DFT results

At the DFT-r2SCAN level, trigonal PdAlPaO<sub>6</sub> in P312 shows an electron effective mass of 4.40 electron masses. At the DFT-r2SCAN level, tetragonal LaRhPtGa<sub>2</sub> in P4/nmm shows an absorption of a small sphere in water (400 to 700 nm) of 19 μm²/μm³ and an absorption of a small sphere in water (700 to 1350 nm) of 5.1 μm²/μm³. According to r2SCAN+rVV10, CsGaZrBr6 in P-31c has a mean Bader charge (Cs) of 0.88 e, a mean Bader charge (Ga) of 0.72 e, a mean Bader charge (Zr) of 2.26 e and a mean Bader charge (Br) of -0.64 e. According to DFT-r2SCAN, TiVNi6 in P-6m2 has an interband ε2 (0.5 eV) of 37, an interband ε2 (0.75 eV) of 35, an interband ε2 (1 eV) of 56, an interband ε2 (1.25 eV) of 52, an interband ε2 (1.5 eV) of 50 and an interband ε2 (2 eV) of 41. At the DFT-r2SCAN level, orthorhombic Sc<sub>2</sub>AlSn<sub>2</sub> in Immm shows an electrons per atom (filled shells, Sc 3d) of 1.9, a band centre from the Fermi level (filled shells, Sc 3d) of -1.43 eV, an electrons per atom (filled shells, Al 3p) of 2.3, a band centre from the Fermi level (filled shells, Al 3p) of -3.38 eV, an electrons per atom (filled shells, Sn 5s) of 1.3 and a band centre from the Fermi level (filled shells, Sn 5s) of -7.73 eV. At the r2SCAN shifted to the HSE06 gap level, BiNF3 in C2/c shows a refractive index at long wavelengths of 1.64, an electronic permittivity of 2.67, a refractive index at 589 nm of 1.66, a birefringence at long wavelengths of 0.093, a birefringence at 589 nm of 0.097 and a Abbe number of 44. According to DFT-r2SCAN, In4P6N12S in Cm has a distance to the next valence band of 1.37 eV. According to DFT-r2SCAN, Zr4MnPd3 in P4/mmm has a states at the Fermi level of 0.82 per eV per atom.